CaAg₃Si₂ (Cmmm, no. 65) was studied in vdW-DF2, where its volume equals 21.3 Å³ per atom.